1. AlIn3O4F4 (P3m1): SevenNet-0 (machine-learned potential) bulk modulus 108 GPa
2. wurtzite-derived Zn3MoN4, -3% biaxial strain in the (001) plane: r2SCAN meta-GGA static dielectric constant 13
3. Hf6W3Pd2Au (Cmmm): HSE06 hybrid DFT density of states within about 0.4 eV of the Fermi level 0.589 states/eV per atom, highest zone-centre vibration of the computed cell 172.6 cm⁻¹, energy of mixing from Hf2WPd and Hf2WAu in the P4/mmm structure 6.136 meV/atom
4. Nb6MoW3 (Amm2): PET-OMAD-S (machine-learned potential) volume 17 Å³/atom
5. WRu2Ir (Ama2): MACE-MPA-0 (machine-learned potential) formation energy -0.2 eV/atom
6. Zr4C2SSe (P-6m2): HSE06 hybrid DFT computed band gap 0.0 eV
7. Li2ScTlS2Se2 (P1), -2.25% uniaxial strain along [010], other dimensions held: r2SCAN+rVV10 computed band gap 1.9 eV
8. Na2AcBiSe4 (P2/m): MACE-MPA-0 (machine-learned potential) formation energy -1.2 eV/atom
9. CdZn7S5Se3 (P3m1): r2SCAN meta-GGA lattice constant a 3.920 Å, lattice constant c 25.76 Å, density 4.685 g/cm³, mean distance to the nearest neighbour 2.369 Å
10. Mg2PtZn3 (R-3m): AM05 computed band gap 0.0 eV
11. V2Te (P4/nmm): vdW-DF3-opt2 volume 18 Å³/atom
12. Ga4PNSb2 (Amm2): HSE06 hybrid DFT bulk modulus 72 GPa
13. KHBr2 (I4/mcm): DFT-LDA computed smallest direct gap 4.449 eV
14. Al3Ga5Si4O20 (P1): HISS (remark: doubtful: it includes the strain energy of another functional's geometry) energy of mixing from Al2SiO5 and Ga2SiO5 in the Pnnm structure 3.622 meV/atom
15. Ta2Ru (P4/mmm): GAM (remark: without LO-TO splitting) highest zone-center phonon 201 cm-1
16. C15 Cr2Zr (Fd-3m): HSE06 hybrid DFT lowest optical phonon at the zone centre (negative if imaginary) 191.1 cm⁻¹
17. Y6Co4NiPd (I4/mmm), -2.4% uniaxial strain along [100]: PET-OMat-S (machine-learned potential) energy relative to the unstrained cell 3.124 meV/atom, uniaxial stress, positive in tension -2.131 GPa
18. Mg5CdTeS2Se3 (Pmm2): PET-OMat-S (machine-learned potential) shear modulus (Hill average) 36.31 GPa, Young's modulus (Hill average) 90.80 GPa, highest zone-centre vibration of the computed cell 310.9 cm⁻¹, energy of mixing from Mg5CdS3Se3 and Mg5CdTe3Se3 in the Pmm2 structure 21.60 meV/atom, Poisson's ratio (Hill average) 0.251, longitudinal speed of sound in a polycrystal 5.043 km/s
19. Hf3MoC2Si2 (P3m1): DFT (PBEsol) (remark: without LO-TO splitting) highest zone-center phonon 622 cm-1
20. SbS2 (C2): rVV10 computed band gap 1.0 eV
21. Zn2VO4 (C2/m): MACE-MPA-0 (machine-learned potential) (remark: without LO-TO splitting) highest zone-center phonon 649 cm-1
22. Ca3ZnAg2 (P4/mmm): PET-MAD-S 1.6 (machine-learned potential) (remark: without LO-TO splitting) highest zone-center phonon 180 cm-1
23. Zr4C2AsSe (P-6m2): r2SCAN+SOC formation energy -1.3 eV/atom
24. BaGaGe (P-6m2): PET-OMat-S (machine-learned potential) formation energy -0.5 eV/atom
25. Ca2Mg3Ga (R-3m): optB86b-vdW volume 25 Å³/atom
26. VSe (P6_3/mmc), -1.6% biaxial strain in the (0001) plane: HSE06 hybrid DFT (remark: not the ground state; doubtful) computed band gap 1.3 eV
27. TeAsCl (P63mc): MACE-MPA-0+D3(BJ) (machine-learned potential) (remark: without LO-TO splitting) highest zone-center phonon 253 cm-1
28. InAl3N3As (Pm), at 4 GPa: HSE06 hybrid DFT (remark: without LO-TO splitting) highest zone-center phonon 746 cm-1
29. BeMgCd2Se4 (P-42m): r2SCAN-L computed band gap 1.8 eV
30. rock-salt CdS (Fm-3m), +1% biaxial strain in the (001) plane: mBJ computed smallest direct gap 2.972 eV [experiment: unstrained CdS (P63mc): band gap = 2.4 eV (295 K)]
31. Mg2GeSiP4 (I-4): DFT-LDA electron effective mass 0.36 m_e
32. ScCuSe2 (P-42_1m): DFT (PBEsol) computed band gap 0.7 eV